Calculated properties

TaFe2B (Cmcm) was studied in r2SCAN meta-GGA, where its Ta 5d projected DOS at the Fermi level (states/eV per Ta atom) equals 0.44, its Fe 3d projected DOS at the Fermi level (states/eV per Fe atom) equals 0.76 and its B 2p projected DOS at the Fermi level (states/eV per B atom) equals 0.12.

Within r2SCAN+rVV10, Sr8RhCu2 (C2/m) is found to have a Sr 4d projected DOS at the Fermi level (states/eV per Sr atom) of 0.54, a Rh 4d projected DOS at the Fermi level (states/eV per Rh atom) of 0.096 and a Cu 3d projected DOS at the Fermi level (states/eV per Cu atom) of 0.036.

Within r2SCAN meta-GGA, ZrIr4Zn2Ge (P4/mmm) is found to have a Zr 4d projected DOS at the Fermi level (states/eV per Zr atom) of 0.16, an Ir 5d projected DOS at the Fermi level (states/eV per Ir atom) of 0.24, a Zn 3d projected DOS at the Fermi level (states/eV per Zn atom) of 0.009, a Ge 4s projected DOS at the Fermi level (states/eV per Ge atom) of 0.088 and a Ge 4p projected DOS at the Fermi level (states/eV per Ge atom) of 0.076.

Zr4NiZn (I422) was studied in r2SCAN meta-GGA, where its Zr 4d projected DOS at the Fermi level (states/eV per Zr atom) equals 1.25, its Ni 3d projected DOS at the Fermi level (states/eV per Ni atom) equals 0.48 and its Zn 3d projected DOS at the Fermi level (states/eV per Zn atom) equals 0.025.

Within r2SCAN meta-GGA, ReMnIr6 (P4/mmm) is found to have a Re 5d projected DOS at the Fermi level (states/eV per Re atom) of 0.72, a Mn 3d projected DOS at the Fermi level (states/eV per Mn atom) of 0.37 and an Ir 5d projected DOS at the Fermi level (states/eV per Ir atom) of 0.56.

Within r2SCAN meta-GGA, LaMg2Al2 (I4/mmm) is found to have a La 5d projected DOS at the Fermi level (states/eV per La atom) of 0.69, a La 4f projected DOS at the Fermi level (states/eV per La atom) of 0.052 and an Al 3p projected DOS at the Fermi level (states/eV per Al atom) of 0.31.

Pt2NbAl (P4/mmm) was studied in r2SCAN meta-GGA, where its Pt 5d projected DOS at the Fermi level (states/eV per Pt atom) equals 0.45, its Nb 4d projected DOS at the Fermi level (states/eV per Nb atom) equals 1.05 and its Al 3p projected DOS at the Fermi level (states/eV per Al atom) equals 0.22.

GaAlO2 (R-3m) was studied in r2SCAN meta-GGA, where its Ga 4s projected DOS at the Fermi level (states/eV per Ga atom) equals 0.023, its Ga 4p projected DOS at the Fermi level (states/eV per Ga atom) equals 0.005, its Al 3p projected DOS at the Fermi level (states/eV per Al atom) equals 0.002 and its O 2p projected DOS at the Fermi level (states/eV per O atom) equals 0.003.

Within r2SCAN meta-GGA, CrMn5Ru2 (C2) is found to have a Cr 3d projected DOS at the Fermi level (states/eV per Cr atom) of 0.56, a Mn 3d projected DOS at the Fermi level (states/eV per Mn atom) of 0.36 and a Ru 4d projected DOS at the Fermi level (states/eV per Ru atom) of 0.65.

Within r2SCAN meta-GGA, Y3C5 (P4/mmm) is found to have an Y 4d projected DOS at the Fermi level (states/eV per Y atom) of 0.32 and a C 2p projected DOS at the Fermi level (states/eV per C atom) of 0.091.

Sr2Pd2Al3 (C2/m) was studied in r2SCAN meta-GGA, where its Sr 4d projected DOS at the Fermi level (states/eV per Sr atom) equals 0.45, its Pd 4d projected DOS at the Fermi level (states/eV per Pd atom) equals 0.16 and its Al 3p projected DOS at the Fermi level (states/eV per Al atom) equals 0.45.

SrLaIn6 (P4/mmm) was studied in r2SCAN meta-GGA, where its Sr 4d projected DOS at the Fermi level (states/eV per Sr atom) equals 0.53, its La 5d projected DOS at the Fermi level (states/eV per La atom) equals 0.75, its La 4f projected DOS at the Fermi level (states/eV per La atom) equals 0.15, its In 5s projected DOS at the Fermi level (states/eV per In atom) equals 0.11 and its In 5p projected DOS at the Fermi level (states/eV per In atom) equals 0.38.

CoNi3 (I4/mmm) was studied in r2SCAN meta-GGA, where its Co 3d projected DOS at the Fermi level (states/eV per Co atom) equals 1.14 and its Ni 3d projected DOS at the Fermi level (states/eV per Ni atom) equals 0.74.

Within r2SCAN meta-GGA, Fe3NiAs8 (P2/m) is found to have a Fe 3d projected DOS at the Fermi level (states/eV per Fe atom) of 0.50, a Ni 3d projected DOS at the Fermi level (states/eV per Ni atom) of 0.14, an As 4s projected DOS at the Fermi level (states/eV per As atom) of 0.010 and an As 4p projected DOS at the Fermi level (states/eV per As atom) of 0.099.

Within r2SCAN+rVV10, Cs2Pd2Au (R-3m) is found to have a Pd 4d projected DOS at the Fermi level (states/eV per Pd atom) of 0.48 and an Au 5d projected DOS at the Fermi level (states/eV per Au atom) of 0.21.

Pr6Pd13Cd4 (Im-3m) was studied in r2SCAN meta-GGA, where its Pr 5d projected DOS at the Fermi level (states/eV per Pr atom) equals 0.55, its Pd 4d projected DOS at the Fermi level (states/eV per Pd atom) equals 0.089 and its Cd 4d projected DOS at the Fermi level (states/eV per Cd atom) equals 0.006.

Pt2Zn3 (Fdd2) was studied in r2SCAN meta-GGA, where its Pt 5d projected DOS at the Fermi level (states/eV per Pt atom) equals 0.21 and its Zn 3d projected DOS at the Fermi level (states/eV per Zn atom) equals 0.008.

SrMoO3 (P4/mmm) was studied in r2SCAN+U, where its Sr 4d projected DOS at the Fermi level (states/eV per Sr atom) equals 0.021, its Mo 4d projected DOS at the Fermi level (states/eV per Mo atom) equals 0.44 and its O 2p projected DOS at the Fermi level (states/eV per O atom) equals 0.073.

CrPd5Cu4 (P4/mmm) was studied in r2SCAN meta-GGA, where its Cr 3d projected DOS at the Fermi level (states/eV per Cr atom) equals 1.25, its Pd 4d projected DOS at the Fermi level (states/eV per Pd atom) equals 0.30 and its Cu 3d projected DOS at the Fermi level (states/eV per Cu atom) equals 0.17.

Within r2SCAN meta-GGA, ScAgGa (C2/m) is found to have a Sc 3d projected DOS at the Fermi level (states/eV per Sc atom) of 0.79, an Ag 4d projected DOS at the Fermi level (states/eV per Ag atom) of 0.064, a Ga 4s projected DOS at the Fermi level (states/eV per Ga atom) of 0.016 and a Ga 4p projected DOS at the Fermi level (states/eV per Ga atom) of 0.36.

Within r2SCAN meta-GGA, La6Mg2FeCo (R3m) is found to have a La 5d projected DOS at the Fermi level (states/eV per La atom) of 1.27, a La 4f projected DOS at the Fermi level (states/eV per La atom) of 0.13, a Fe 3d projected DOS at the Fermi level (states/eV per Fe atom) of 0.33 and a Co 3d projected DOS at the Fermi level (states/eV per Co atom) of 0.25.

Within r2SCAN+rVV10, BaAuAs (P63/mmc) is found to have a Ba 5d projected DOS at the Fermi level (states/eV per Ba atom) of 0.016, an Au 5d projected DOS at the Fermi level (states/eV per Au atom) of 0.018, an As 4s projected DOS at the Fermi level (states/eV per As atom) of 0.002 and an As 4p projected DOS at the Fermi level (states/eV per As atom) of 0.055.

La21Mn8C12Bi7 (Fm-3m) was studied in r2SCAN meta-GGA, where its La 5d projected DOS at the Fermi level (states/eV per La atom) equals 0.44, its La 4f projected DOS at the Fermi level (states/eV per La atom) equals 0.044, its Mn 3d projected DOS at the Fermi level (states/eV per Mn atom) equals 0.46, its C 2p projected DOS at the Fermi level (states/eV per C atom) equals 0.10, its Bi 6s projected DOS at the Fermi level (states/eV per Bi atom) equals 0.002 and its Bi 6p projected DOS at the Fermi level (states/eV per Bi atom) equals 0.039.

Within r2SCAN meta-GGA, Fe2Rh9Zn (P4/mmm) is found to have a Fe 3d projected DOS at the Fermi level (states/eV per Fe atom) of 0.45, a Rh 4d projected DOS at the Fermi level (states/eV per Rh atom) of 0.92 and a Zn 3d projected DOS at the Fermi level (states/eV per Zn atom) of 0.028.